Calculated properties

* Zn$_3$As$_2$S$_6$ (space group I$\bar{4}$3m, No. 217): r2SCAN, static, by perturbation theory powder-averaged static d 3.49 pm/V, largest static d for like polarisations 4.77 pm/V
* NaAsS$_2$ (space group Cc, No. 9): r2SCAN, static, by perturbation theory powder-averaged static d 27.50 pm/V, largest static d for like polarisations 63.60 pm/V